r2SCAN+rVV10 predicts that the BaS(100)/ScAlN2(010) [wurtzite (10-10)] interface has a work of separation per unit area of 0.91 J m-2, a d_min (film–substrate) of 2.84 angstrom and an interface dipole of -0.12 eV.

r2SCAN+rVV10 predicts that Zn(0001) in contact with TiSi(110) (FeB structure) has an interface separation energy of 1.83 J m-2, a Wad (capped at 2γ_metal) of 1.15 J m-2, a contact angle θ of 0 deg and an equilibrium interface separation deq of 1.61 angstrom.

r2SCAN+rVV10 predicts that the FeRh(110)/LaZn(110) interface has a work of separation per unit area of 3.03 J m-2, a d_min (film–substrate) of 2.54 angstrom and a work function difference (FeRh minus LaZn) of 1.55 eV.

r2SCAN+rVV10 gives the Nb2AlC(0001)/rhombohedral BaTiO3(11-20) interface (remark: this method failed a lab check: work of separation) a work of separation per unit area of 2.12 J m-2.

When Ag on ZrO2 is measured, the work of adhesion is 0.43 J/m² (liquid metal). r2SCAN+rVV10 predicts that Ag(001) in contact with ZrO2(110) (polar orthorhombic hafnia structure) (remark: this method failed a lab check: a work of adhesion's change between two substrates) has an interface separation energy of 0.99 J m-2, a Wad (capped at 2γ_metal) of 0.99 J m-2 and a contact angle θ of 104 deg.

r2SCAN+rVV10 gives the BaMgF4(010)/AlInP2(100) [zincblende (110)] interface a work of separation per unit area of 0.93 J m-2, a d_min (film–substrate) of 1.89 angstrom and an interface dipole of -1.82 eV.

r2SCAN+rVV10 predicts that the FeGa3(001)/MgO(100) interface has a work of separation per unit area of 0.78 J m-2, a d_min (film–substrate) of 2.08 angstrom and an interface dipole of 1.40 eV.

r2SCAN+rVV10 predicts that Pa-3 MgSe2(100) on P-6m2 GaSe(0001) has a work of separation per unit area of 0.22 J m-2, a d_min (film–substrate) of 3.37 angstrom and an interface dipole of 0.11 eV.